First-principles data

HISS+SOC run on Ag2CdSiSeTe3 (space group Cm), (010) surface, 4.4 Å film (remark: doubtful: it includes the strain energy of another functional's geometry) finished: surface energy = 0.29 J/m2
vdW-DF3-opt1 run on MnP-type RhSb (001) surface, slab thickness = 9.5 Å (remark: doubtful: it includes the strain energy of another functional's geometry) finished: surface energy = 1.21 J/m2
DFT-LDA run on Nb3Rh7 (100) surface (space group C2/m, no. 12), slab thickness = 13.7 Å (remark: doubtful: it includes the strain energy of another functional's geometry) finished: surface energy = 2.75 J/m2
DFT-LDA run on TaMoN (110) surface (space group P4/nmm, no. 129), slab thickness = 10.8 Å (remark: doubtful: it includes the strain energy of another functional's geometry) finished: surface energy = 2.80 J/m2
r2SCAN+D4 run on MgCd2SSe2 (100) surface (space group Cmc21, no. 36), slab thickness = 18.9 Å (remark: doubtful: it includes the strain energy of another functional's geometry) finished: surface energy = 0.45 J/m2
PET-OMAD-S (machine-learned potential) run on CsGaP (space group Immm), (100) surface, 7.7 Å film finished: surface energy = 0.74 J/m2
PET-OMat-S (machine-learned potential) run on Zr4CoGa (space group P4/mcc), (101) surface, 4.1 Å film finished: surface energy = 1.59 J/m2
mBEEF run on BaInGe (11-20) surface (space group P3m1, no. 156), slab thickness = 4.6 Å (remark: doubtful: it includes the strain energy of another functional's geometry) finished: surface energy = 0.60 J/m2
vdW-DF-C09 run on V8Au (101) surface (space group I4/mmm, no. 139), slab thickness = 11.6 Å (remark: doubtful: it includes the strain energy of another functional's geometry) finished: surface energy = 3.10 J/m2
r²SCAN run on FeAuSb4 (010) surface (space group P21/c, no. 14), slab thickness = 12.8 Å (remark: doubtful: it includes the strain energy of another functional's geometry) finished: surface energy = 0.62 J/m2
PET-OMat-S (machine-learned potential) run on Ti6TaCo5 (space group Immm), (001) surface, 12.6 Å film finished: surface energy = 1.83 J/m2
PET-OMat-S (machine-learned potential) run on TiTaNb2C3 (11-20) surface (space group R3m, no. 160), slab thickness = 4.7 Å finished: surface energy = 3.04 J/m2
GGA-PBEsol run on La3Ni4Si2 (010) surface (space group C2/m, no. 12), slab thickness = 4.0 Å finished: surface energy = 1.36 J/m2
r2SCAN+rVV10 run on BaHOBr (010) surface (space group Pnma, no. 62), slab thickness = 4.3 Å finished: surface energy = 0.40 J/m2
r²SCAN run on Mn5Ga6 (001) surface (space group Immm, no. 71), slab thickness = 17.7 Å finished: surface energy = 1.10 J/m2
HSE run on LaScNi2Ga2 (10-10) surface (space group P-3m1, no. 164), slab thickness = 14.7 Å (remark: doubtful: it includes the strain energy of another functional's geometry) finished: surface energy = 1.42 J/m2